ordered Al$_{0.25}$Ga$_{0.75}$O [P1, triclinic]
functional: HSE06
remark: doubtful: it includes the strain energy of another functional's geometry
ΔH$_{mix}$ relative to GaO (Imm2) and AlO (Imm2): -24.05 meV per atom